DFT-r2SCAN run on tetragonal Ni2AlSi3 (P-4m2, #115) finished: calculated electronic band gap = 0.00 eV